Calculated properties

niobium tin platinum telluride (NbSnPtTe6) (R3, #146), -2% equibiaxial strain in (0001) by optB88-vdW => density of states within about 0.2 eV of the Fermi level 0.551 states/eV per atom
NbMo2SiN2 (P4mm, #99) by GGA-PBEsol => density of states within about 0.2 eV of the Fermi level 0.726 states/eV per atom
intermetallic Pd2Sn (P63/mmc, #194) by HSE03 => density of states within about 0.2 eV of the Fermi level 0.351 states/eV per atom
intermetallic TaCo (Pm-3m, #221), -3% biaxial strain in (001), no Poisson relaxation by GGA-PBEsol (remark: not the ground state; doubtful) => density of states within about 0.2 eV of the Fermi level 1.427 states/eV per atom, energy relative to the unstrained cell 25.27 meV/atom
CrRh (Pmma) by LDA => density of states within about 0.2 eV of the Fermi level 0.999 states/eV per atom, mean Fermi velocity 3.524 10⁵ m/s
calcium copper oxide (CaCu3O4) (Cmmm, #65), -1.5% uniaxial deformation along [010] by optB86b-vdW+SOC => density of states within about 0.2 eV of the Fermi level 0.338 states/eV per atom, largest spin moment on one atom 0.152 μB, largest orbital moment on one atom, in size 0.029 μB
barium nickel palladium phosphide (BaNiPdP4) (I-4m2, #119), under uniaxial strain of -1.5% in the [100] direction, other dimensions fixed by r2SCAN+rVV10 => density of states within about 0.2 eV of the Fermi level 0.334 states/eV per atom, energy relative to the unstrained cell 1.253 meV/atom, uniaxial stress, positive in tension -1.600 GPa
intermetallic Nb3ZnIn2 (P4/mmm, #123) by HSE (remark: doubtful) => density of states within about 0.2 eV of the Fermi level 0.325 states/eV per atom
GdRu2GeSi (I4mm, #107) by PBEsol+SOC => density of states within about 0.2 eV of the Fermi level 0.562 states/eV per atom, largest spin moment on one atom 6.763 μB, largest orbital moment on one atom, in size 0.033 μB
Cr3Si-type trimolybdenum silicide, under uniaxial strain of -4.5% in the [001] direction, other dimensions fixed by optB88-vdW (remark: doubtful) => density of states within about 0.2 eV of the Fermi level 0.492 states/eV per atom
Cs2Rb2Hg2PAs (Pm, #6) by LDA => density of states within about 0.2 eV of the Fermi level 0.188 states/eV per atom
intermetallic Nb2CoAl3 (R-3m, #166) by LAK => density of states within about 0.2 eV of the Fermi level 0.758 states/eV per atom
intermetallic InZrSc5Sn (Amm2, #38) by r²SCAN => density of states within about 0.2 eV of the Fermi level 1.509 states/eV per atom
intermetallic Hf4TiCr (Amm2, #38) by GGA-PBEsol => density of states within about 0.2 eV of the Fermi level 1.280 states/eV per atom
Ge4Si3C (R3m), +3% biaxial strain in the (11-20) plane, other dimensions held by r²SCAN => density of states within about 0.2 eV of the Fermi level 0.056 states/eV per atom, energy relative to the unstrained cell 22.79 meV/atom, mean in-plane stress, positive in tension 6.072 GPa
tin vanadium telluride (SnV2Te4) (C2/m, #12) by BEEF-vdW => density of states within about 0.2 eV of the Fermi level 0.551 states/eV per atom